{"formula": "pyrite-type MnSe2", "sg": "Pa-3", "xc": "r2SCAN+rVV10", "Mn spin moment [μB]": 4.31, "measured": "ordered moment = 5 μB (cubic, for Mn, 4.2 K)"}